## indium aluminum phosphide In₃Al₂P₅ [I4̄m2]
mBEEF results
mean electron effective mass: 0.19 electron masses

## Mg₃AsCl₃ [Pm3̄m]
GGA-PBEsol results
mean electron effective mass: 0.33 electron masses

## aluminum selenide Al₂Se₅ [I4/m]
rMGGAC results
mean electron effective mass: 0.73 electron masses

## francium gallium bismuth oxide Fr₂Ga₂Bi₂O [C2/m]
r2SCAN+D3(BJ) results
remark: doubtful: the gap is so narrow that the bands may be inverted
mean electron effective mass: 0.18 electron masses

## strontium metaphosphate [P3̄1m]
LDA results
mean electron effective mass: 0.54 electron masses

## Sc2CuAgSe4 [Cm]
LMBJ results
remark: doubtful
mean electron effective mass: 0.98 electron masses

## CsNaZnO2 [C2/c]
r2SCAN+D3(BJ) results
mean electron effective mass: 0.34 electron masses

## Ca₂Zn₃SSe₄ [R3m]
GGA-PBEsol results
mean electron effective mass: 0.16 electron masses

## Mg₂Cd₂Zn₂Te₅S [C2]
r2SCAN+D4 results
mean electron effective mass: 0.15 electron masses

## aluminum gallium sulfide AlGaS₅ [I4̄]
HSE06 results
mean electron effective mass: 0.60 electron masses

## BeInAlSe₂S₂ [C2]
mBEEF results
mean electron effective mass: 0.27 electron masses

## TaNbAs₂O₁₀ [Amm2]
N12 results
remark: doubtful
mean electron effective mass: 2.02 electron masses